DFT results

| Formula | Symmetry | Case | Method | Remark | Result |
|---|---|---|---|---|---|
| Sc-doped, O-deficient Pca2_1 ZrO2 with Sc on 6.25% of cation sites and O vacancies on 1.56% (charge-compensating) plus 3.12% (uncompensated) of the O sites | - | stress-free, one quasi-random Zr30Sc2O61 cell | r2SCAN+rVV10 | - | mean Bader net atomic charge on scandium 2.11 e; mean Bader net atomic charge on zirconium 2.60 e; mean Bader net atomic charge on oxygen -1.35 e |
| hcp Ru(0001) / C11b Re2Al(103) junction | - | listed from the bottom up, matched at 18:6 surface cells, strained by up to 2.8%, close-packed rows parallel | PBEsol + SOC + Landauer transport | the same calculation in r2SCAN missed its lab check on sharp joins of pure metals; an idealized interface; a lower structure may exist | ASR (area-specific resistance) 1.50 fΩ m²; R̄ (incident from bottom Ru) 76.6 %; average reflection probability of electrons arriving from the overlying Re2Al 37.9 %; Landauer conductance divided by cross-sectional area 0.3826 ×10¹⁵ S/m² |
| reaction AlCl2(OH2)(g) + e⁻ → AlCl2⁺(g) + H2O(g) + 2e⁻ | - | - | r2SCAN-D4//ωB97X-D3(BJ) | not checked against measurements | minimum energy thermochemically required for the reaction at 0 K 8.81 eV |
| intermediate in the aqueous oxidation of the Si-Si bond of SiH2F-SiH3 (a cluster model of silicon) by peracetic acid | - | 3 further explicit waters, etchant at 1 mol/L, multistep oxidation; at this point: adduct | ωB97M-V/SMD//B3LYP-D4 | - | Wiberg bond index of the Si–Si bond to the leaving group 0.96; intrinsic atomic orbital partial charge on the central silicon atom 0.91 e; intrinsic atomic orbital (IAO) charge of the departing silicon 0.33 e; Wiberg bond index of the newly formed Si–O bond 0.32 |
| isolated He⁰–Pt⁰ atom pair | - | lowest electronic state found, spin-unrestricted | scalar-relativistic MP2 | unlike r2SCAN's | excess of α over β electrons at an interatomic distance of 1.8 Å 0.00 |
| gas-phase dissociative ionization e⁻ + MoCpH(CO)2 → MoCpH(CO) + CO⁺ + 2 e⁻ | - | - | PBE0-D3(BJ)//ωB97X-D3(BJ) | not checked against measurements; a ground state's spin is unsure | minimum energy thermochemically required for the reaction at 0 K 16.22 eV |
| Al interstitial in hydrogenated amorphous silicon (a-Si:H, 10 at.% H) | - | charge +1, mean over cells | r2SCAN+rVV10 on r2SCAN geometries | not checked against measurements; a learned potential made the glass; a saddle is unconfirmed | activation barrier for moving 10 Å from the ground-state site 2.26 eV |
| an isolated pair of neutral Cl and W atoms | - | lowest electronic state found, spin-unrestricted | scalar-relativistic r2SCAN | - | excess of α over β electrons at an interatomic distance of 0.3 Å 3; excess of α over β electrons at an interatomic distance of 0.35 Å 3; excess of α over β electrons at an interatomic distance of 0.4 Å 1; excess of α over β electrons at an interatomic distance of 0.45 Å 1; excess of α over β electrons at an interatomic distance of 0.5 Å 1; excess of α over β electrons at an interatomic distance of 0.6 Å 3 |
| HfO2 | Pca21 | Be on Hf's site | r²SCAN | this charge state isn't settled | Bader charge of the Be atom in charge state +2 1.77 e; Bader charge of the Be atom in charge state +1 1.76 e |
| gaseous FeI2(CO)3⁺ | - | doublet, rearranged, cation of: tricarbonyldiiodoiron | B2GP-PLYP-D3(BJ)//ωB97X-D3(BJ) | a ground state's spin is unsure; lacks the spin-orbit correction | electronic energy of the sextet relative to the doublet 0.10 eV |
| clean (0001) surface of ruthenium | - | inhibitor layer of isopropanol (bound by iPrOH → C3H7O* + ½ H2), 1.57 nm² cell | rev-vdW-DF2//r2SCAN+rVV10 | r2SCAN+rVV10 missed its lab check on layers' densities and losses | reaction energy per additional molecule on increasing the coverage from 3.8 to 4.4 nm⁻² -0.10 eV |
| an O vacancy with added 2 H near the interface of amorphous Al2O3 on amorphous SiO2 | - | 1.2 Å into the amorphous Al2O3 from interface 1 | r²SCAN | one site in one model; a nearby site is lower; a lower state of another sort isn't counted; not checked against measurements | interstitial-H binding energy (positive if bound) relative to 2 separate H_i 2.1 Å into amorphous Al2O3, Fermi energy at the a-Al2O3 CBM -0.23 eV |